Within r²SCAN+rVV10, the bismuth (01-15) (R-3m)/Ba<sub>2</sub>ZrS<sub>4</sub> (101) (I4/mmm) interface (remark: this method failed a lab check: work of separation) is found to have an ideal work of separation of 0.448 J/m².